DFT results

At the r2SCAN+rVV10 with HSE06 band edges level, a CdTe(100)/Ba5Sb4(100) junction shows a band offset VBM(CdTe) − VBM(Ba5Sb4) of -0.701 eV and a band offset CBM(CdTe) − CBM(Ba5Sb4) of -0.123 eV. At the r2SCAN+rVV10 with HSE06 band edges level, a GaAs(111)B/trigonal Pr2O3(0001) junction (remark: 4f levels left out) shows a band offset VBM(GaAs) − VBM(Pr2O3) of 2.77 eV and a band offset CBM(GaAs) − CBM(Pr2O3) of -1.12 eV. According to r2SCAN+rVV10 with HSE06 band edges, a TeO2/In2Se3-oct van der Waals heterostructure (remark: this method failed a lab check: barrier for holes) has a band offset VBM(In2Se3-oct) − VBM(TeO2) of -0.287 eV. At the r2SCAN level, RaLaFe2O5 [P4/mmm] shows a lattice mismatch strain on Fe(001) (best symmetry-preserving match) of 1.3 %, a minimum matching area on Fe(001) within 2% lattice mismatch of 16 Å², a lattice mismatch strain with Fe(001) for the best simple match that retains symmetry of 1.3 % and a lattice mismatch strain with Fe(001) at the best simple match of 1.3 %. At the r2SCAN+rVV10 level, NaBr(100) with a SiTe2(01-11) overlayer shows a minimum atom–atom distance between film and substrate of 3.29 Å and an interface dipole Δ of 0.327 eV. At the r2SCAN level, BaHf on amorphous HfSiO4 (remark: a learned potential made the glass) shows a Φ_m,vac (separated metal slab) of 2.32 eV. At the r2SCAN+rVV10 level, Ta(110) with a RuO2(110) overlayer shows a work of separation of 4.95 J/m2, a minimum atom–atom distance between film and substrate of 1.88 Å and a ΔΦ (RuO2 relative to Ta) of 0.526 eV. According to HSE06 + SOC, the Al0.9375Ga0.0625P0.6875Sb0.3125/GaP0.8125As0.1875 interface grown on AlAs0.0625P0.9375(110) has a band offset CBM(GaAs0.1875P0.8125) − CBM(Al0.9375Ga0.0625P0.6875Sb0.3125) of 0.838 eV, a band offset VBM(Al0.9375Ga0.0625P0.6875Sb0.3125) − VBM(GaAs0.1875P0.8125) of 0.424 eV, a computed band gap of Al0.9375Ga0.0625P0.6875Sb0.3125 of 0.859 eV and a computed band gap of GaP0.8125As0.1875 of 2.12 eV. At the a dielectric-dependent hybrid + SOC level, PbHf0.25Ge0.75O3/NaSbO3 on SrGeO3(001) (remark: this method failed a lab check: barrier for electrons) shows a band offset CBM(NaSbO3) − CBM(PbHf0.25Ge0.75O3) of -1.01 eV. According to G0W0 with spin-orbit coupling, Sr(BF4)2 [P-4n2] has a computed band gap E_g of 13.68 eV. At the r2SCAN+rVV10 level, Fm-3m Pt(100) on Fm-3m NaCl(100) shows a minimum atom–atom distance between film and substrate of 2.58 Å and an interface dipole Δ of 2.55 eV. At the r2SCAN+rVV10 level, P63/mmc MnSb(10-10) on F-43m CuI(110) shows a minimum atom–atom distance between film and substrate of 2.51 Å and an interface dipole Δ of 0.142 eV. According to r2SCAN+rVV10 with HSE06 band edges, a CdP2(100)/CaWO4(001) junction has a band offset VBM(CdP2) − VBM(CaWO4) of 3.79 eV and a band offset CBM(CdP2) − CBM(CaWO4) of 0.323 eV. According to r2SCAN+rVV10, Sb2Te2Se(0001) with a PbF2(111) overlayer has a work of separation of 0.347 J/m2, a minimum atom–atom distance between film and substrate of 3.56 Å and an interface dipole Δ of 0.194 eV. According to r2SCAN+rVV10 with HSE06 band edges, Cu(110) on a BaB2O4(11-20) substrate (remark: this method failed a lab check: a barrier's change between two metals on one substrate) has an n-type Schottky barrier of 2.33 eV and a p-type Schottky barrier of 4.39 eV. According to r2SCAN+rVV10, LaSb(100) with a TaS2(0001) overlayer has a work of separation of 0.897 J/m2, a minimum atom–atom distance between film and substrate of 2.56 Å and a ΔΦ (TaS2 relative to LaSb) of 2.27 eV. According to r2SCAN+rVV10 with HSE06 band edges, an AlN(10-10)/CuGaO2(11-20) junction has a band offset VBM(AlN) − VBM(CuGaO2) of -0.318 eV and a band offset CBM(AlN) − CBM(CuGaO2) of 2.89 eV. At the r2SCAN+rVV10 with HSE06 band edges level, P4/mbm Ta3B2(111) on Pm-3m BaSnO3(110) (remark: this method failed a lab check: a barrier's change between two metals on one substrate) shows an n-type Schottky barrier of -0.758 eV and a p-type Schottky barrier of 3.34 eV. According to r2SCAN, AlPd on amorphous ZrO2 (remark: a learned potential made the glass; this method failed a lab check: effective work function on HfO₂) has an effective work function (EWF) of 3.92 eV. At the r2SCAN level, AlBa on an a-SiO2 substrate (remark: a learned potential made the glass) shows an effective work function (EWF) of 2.73 eV, a Φ_m,vac (separated metal slab) of 2.26 eV and an unrelaxed work of adhesion of 2.21 J/m2. At the r2SCAN+rVV10 with HSE06 band edges level, P4/nmm BiOCl(001) on P4/nmm BiOI(001), fit 2 shows a band offset VBM(BiOCl) − VBM(BiOI) of -1.32 eV and a band offset CBM(BiOCl) − CBM(BiOI) of 0.0367 eV. According to r2SCAN, a-SiO2/(Be,Mg)O_x/a-HfO2 (Be:Mg = 50:50 in the interlayer) (remark: a learned potential made the glass) has a change in thickness on adding the layer of 1.30 Å and a relative energy per cation (crystalline oxide = 0) of 0.289 eV. At the r2SCAN level, W5O12 [Aem2] shows a computed band gap E_g of 0.00 eV. According to r2SCAN+rVV10, TiSi(001) with a TiH2(101) overlayer has a work of separation of 2.11 J/m2, a minimum atom–atom distance between film and substrate of 1.85 Å and a ΔΦ (TiH2 relative to TiSi) of -0.0286 eV.